DFT results

We ran LAK on SrPdIn2 (Cmcm) (r2SCAN structure, axes a < c < b) and found that its ρ₀λ product along a (constant mean free path approximation) is 20.3 ×10⁻¹⁶ Ω m², its (ρ₀λ)_b, constant mean free path is 23.1 ×10⁻¹⁶ Ω m², its c-axis ρ₀λ figure of merit in the constant-mean-free-path approximation is 14.6 ×10⁻¹⁶ Ω m² and its ρλ product (constant mean free path, from the direction-averaged conductivity) is 18.7 ×10⁻¹⁶ Ω m².
We ran HSE06 (partly with r2SCAN force constants) + T-matrix and Boltzmann transport on the Mg_Al defect in B3 AlP (charge -1, no free-carrier scattering, 1e20 defects/cm³) (remark: the same calculation in r2SCAN missed its lab check on dopants that give free carriers; the defect's scattering is probably a little low) and found that its mean inverse phonon lifetime at 1 THz from defect-induced force-constant changes alone is 0.049 ns⁻¹, its mean inverse phonon lifetime at 1.5 THz from defect-induced force-constant changes alone is 0.27 ns⁻¹, its mean inverse phonon lifetime at 2 THz from defect-induced force-constant changes alone is 1.1 ns⁻¹, its mean inverse phonon lifetime at 3 THz from defect-induced force-constant changes alone is 26 ns⁻¹, its mean inverse phonon lifetime at 4 THz from defect-induced force-constant changes alone is 81 ns⁻¹ and its mean inverse phonon lifetime at 6 THz from defect-induced force-constant changes alone is 44 ns⁻¹.
When the Y_Ge defect in α-GeSe (in the growth that favours it most, with chemical potentials relative to the elements of -4.82 eV for Y and 0 eV for Ge) is calculated with r2SCAN+rVV10 with HSE06 band edges (remark: not converged with the cell's size; not checked against measurements), the defect formation energy ΔH_D,q (q = +1, E_F = E_V) is 0.40 eV and the formation energy with the Fermi level at midgap is 1.08 eV.
We ran r2SCAN on an O atom (neighbours Zn at 1.96 Å (which has 4 O), Zn at 2.00 Å (5 O), In at 2.16 Å (6 O), In at 2.18 Å (6 O)) in amorphous indium zinc oxide with an atomic In:Zn ratio of 1:5 (defect-free, quenched sample 1) (remark: not checked against measurements; a learned potential made the glass) and found that its initial-state O 1s core-level binding energy shift relative to the O average in the defect-free film is -0.23 eV.
We ran ωB97X-D3(BJ) on the reactant complex of the gas-phase protolysis MoO2Br2 + HN(CH3)2 → MoO2(N(CH3)2)Br + HBr (singlet) and found that its molar entropy at 298 K and 1 bar referenced to the isolated reactants is -175.7 J/(mol K) and its overall charge on the first reactant's atoms by Hirshfeld (stockholder) partitioning is -0.26 e.
We ran r2SCAN+rVV10//rev-vdW-DF2 on the surface reaction Al(C2H5)3_ads → Al(C2H5)2_ads + C2H5_ads at the Al/Rh-terminated (110) surface of RhAl (remark: this method puts whole depositions too far uphill) and found that its reaction energy at infinite separation of the adsorbed species is -0.16 eV.
When monolayer MoTe2 with an adsorbed Cu_4 cluster (unreacted with the surface) is calculated with PBEsol (remark: the same calculation in r2SCAN+rVV10 missed its lab check), the energy of the heaped or upright form less the flat-lying form is -0.10 eV.
When the reaction Mo(CO)6 → Mo(CO)5* + CO* on bare Cu(111) (0.88 nm² cell, gas at 10 Pa) is calculated with transition-state theory on optB88-vdW//r2SCAN+rVV10 (remark: r2SCAN+rVV10 missed its lab check on sticking probabilities; no saddle was found; the product can fall back, so it assumes a further step that takes 1 s), the log10 of the net turnover frequency in s⁻¹ at 150 °C, neglecting competing reactions is 0.2, the log10 of the net turnover frequency in s⁻¹ at 250 °C, neglecting competing reactions is -2.4, the log10 of the net turnover frequency in s⁻¹ at 350 °C, neglecting competing reactions is -4.1 and the log10 of the net turnover frequency in s⁻¹ at 450 °C, neglecting competing reactions is -5.3.
We ran B3LYP-D4/C-PCM on the transition state in the aqueous cleavage of the Sc-N bond of Sc(OH)2(H2O)-NHSc(OH)2(H2O) (a cluster model of ScN) by acid hydrolysis with H3O⁺ (3 further explicit waters, etchant at 1 mol/L, hydrolysis; at this point: Sc-N breaks and H transfer) and found that its interatomic distance r(Sc-N) for the bond to the departing group is 2.929 Å and its modulus of the imaginary frequency ω_i is 139 cm-1.
We ran PBE0-D3(BJ)/SMD//B3LYP-D4 with 12 explicit outer waters on the aqueous equilibrium [Ce(H2O)8]³⁺ + H2O ⇌ [Ce(OH)(H2O)8]²⁺ + H⁺ (remark: the same calculation in ωB97M-V/SMD missed its lab check; the method's mean absolute error on like measurements is 2.2 log units) and found that its pK_a at 25 °C is 8.4.
We ran PBE0-D3(BJ)//ωB97X-D3(BJ) on the gas-phase dissociative electron attachment e⁻ + Ir(CO)(CNMe) → Ir(CO) + CNMe⁻ (as loosely held pieces) (CNMe: methyl isocyanide) (remark: not checked against measurements) and found that its thermochemical threshold at 0 K is 2.78 eV.
When gaseous MoHCl (name: chlorohydridomolybdenum) is calculated with CCSD(T)//ωB97X-D3(BJ) (remark: not checked against measurements), the vertical IP is 8.67 eV, the adiabatic ionisation potential (AIP) for forming the rearranged cation is 8.09 eV, the vertical first electron affinity is 1.13 eV, the adiabatic electron affinity EA_ad is 1.86 eV and the vertical electron detachment energy of the anion is 2.62 eV.
When anatase TiO2 with 1 Y for Ti and 1 P for Ti in 8 formula units (lowest arrangement found, stress-free, space group Cm, the ideal anatase cell's axes a ≤ b, single domain at 0 K and fixed strain) is calculated with PBEsol (remark: the same calculation in r2SCAN+rVV10 missed its lab check; the anatase cell is partly reconstructed), the average total (electronic + ionic) dielectric constant is 26.3, the static κ along the a axis is 26.5, the zero-frequency dielectric constant for E ∥ b is 36.3 and the total (ionic + electronic) dielectric constant in the c direction is 15.9.
When gaseous TiCl3(NSi2H6) (name: trichloro(disilylamido)titanium) is calculated with r2SCAN-D4//ωB97X-D3(BJ) (remark: not checked against measurements), the vertical IP is 9.77 eV, the vertical first electron affinity is 1.50 eV, the adiabatic electron affinity EA_ad is 2.18 eV and the vertical electron detachment energy of the anion is 2.56 eV.
We ran r2SCAN+rVV10 on Re single atom on pristine 1H-phase MoTe2 monolayer, free-standing (remark: this method missed its lab check; a second code binds it more weakly) and found that its E_b at the lowest-energy site, relative to the free atom (positive = bound) is 5.08 eV and its saddle-point energy for passing through, measured from the free-atom limit is -1.47 eV.
We ran transition-state theory on rev-vdW-DF2//r2SCAN+rVV10 on the reaction Si3H8(g) → Si2H5* + SiH3* (dissociative adsorption) at the two atoms of one dimer (bare Si and bare Si) on silicon (001)-2x1 passivated with chlorine except at the sites involved (2.36 nm² cell) (remark: r2SCAN+rVV10 missed its lab check on barriers) and found that its log10 of the gas-surface reaction rate per available site (s⁻¹) at a reactant partial pressure of 1 Torr and 400 °C is 2.3, its log10 of the gas-surface reaction rate per available site (s⁻¹) at a reactant partial pressure of 1 Torr and 600 °C is 1.7, its log10 of the gas-surface reaction rate per available site (s⁻¹) at a reactant partial pressure of 1 Torr and 800 °C is 1.4, its log10 of the gas-surface reaction rate per available site (s⁻¹) at a reactant partial pressure of 1 Torr and 1000 °C is 1.2, its log10 of the rate constant (s⁻¹) for reaction from the adsorbed state at 400 °C is 9.0 and its log10 of the rate constant (s⁻¹) for reaction from the adsorbed state at 600 °C is 9.6.